At the HSE06 ΔSCF on r2SCAN+rVV10 geometries level, an O atom (in HO2; bonded to H and O; accepting an H bond from O, donating an H bond to O) of the adsorbed product of the step OH* + H2O2 → OOH* + H2O on hydroxylated rutile-phase SnO2(110) with 4.7 on-top OH and 4.7 bridging OH per square nanometre (coverage 0.78 per nm²) (remark: its lab check passed, but had no case like this; the product may have lower forms) shows an O 1s binding energy (referenced to the vacuum level of the adsorbate-free surface, calibrated to one measured line) of 538.52 eV and an O 1s binding energy shift relative to the substrate peak of 2.49 eV. According to PBEsol at r2SCAN's lattice, the Si_C-Sc_Si complex in 4H-SiC (4H polytype, charge +3, Cs symmetry, local vibrational mode: the highest of 3, mostly of atoms other than the defect's Si, in a phonon gap) (remark: its lab check passed, but had no case like this) has an ω_harm of 687 cm-1. At the PBEsol on HSE06 geometries level, the Ga_Si-Al_Si complex in low quartz (SiO2) (charge -1, spin 1/2, about C1 symmetry, nucleus: O with 1 Al at 1.82 Å and 1 Ga at 1.90 Å, with the most spin) shows an isotropic ¹⁷O hyperfine constant A_iso of -24.4 MHz, a ¹⁷O anisotropic HFCC A_aniso (A∥ = A_iso + 2A_aniso) of -106 MHz, a C_Q(¹⁷O) of -11.1 MHz and an integrated spin magnetization in the atom's Voronoi volume of 0.729 electrons. According to HSE06 hybrid DFT, the As_Zn defect in ZnO (net spin 0 μB at charge +3 and 1 μB at charge +2) (remark: one charge is never the lowest (negative U); such energies were too low in their lab check) has an E_abs for electron photoemission to the conduction band from q = +2 (vertical) of 1.89 eV and a vertical optical emission energy, defect to valence band, charge +2 before capture of 0.65 eV. According to HSE06 hybrid DFT, the F_O-F_O complex in α-quartz GeO2 (in its lowest form at each charge) (remark: the pair may not be bound; not checked against measurements) has a min eig(P_ij), elastic dipole tensor, q = +2, E_F − E_VBM = 0 (positive for expansion) of -2.8 eV, a middle principal elastic dipole moment at charge +2, Fermi level at VBM (sign convention: positive expands the crystal) of -0.3 eV and a largest principal elastic dipole component, q = +2, Fermi level referenced to and set at the VBM (positive sign for lattice dilation) of 1.9 eV. At the harmonic transition-state theory on rev-vdW-DF2 level, the reaction SiH3N(CH3)2* → N(CH3)2* + SiH3* on Co/Si-terminated CoSi(100) precovered with 2.6 acac per nm² (1.56 nm² cell, acac: acetylacetonate) (remark: this method missed its lab check on clean surfaces' barriers; only an estimate, as no saddle converged; may be too fast, as any rise to the separated fragments isn't counted) shows a log10 of the reactive uptake coefficient at 300 °C, excluding site blocking by the layer of -15.6. According to r2SCAN meta-GGA, gadolinium-doped HfO2 in the polar Pca2_1 phase, Gd on 12.5% of cation sites with compensating V_O on 3.12% of O sites ((111) film at 0% biaxial strain, one quasi-random Hf28Gd4O62 cell, uniform polarization reversal through the tetragonal structure) (remark: the same calculation in r2SCAN+rVV10 missed its lab check; the tetragonal structure is distorted; real films switch at far lower fields) has an intrinsic coercive field from the maximum slope of the switching path, forward of 15.7 MV/cm and an intrinsic coercive field from max. dE/dP along the path, backward switching of 7.7 MV/cm. At the r2SCAN with HSE06 band edges level, the Hf_Dy defect in cubic Dy2O3 (Ia-3) (on the 8a site with 6 O neighbours at a mean 2.28 Å, in the growth that favours it most, with chemical potentials relative to the elements of -0.04 eV for Hf and -0.77 eV for Dy) (remark: a lower state may be missing; the guest's 4f shell is frozen; not checked against measurements) shows an E_form (E_F at midgap) of -1.54 eV.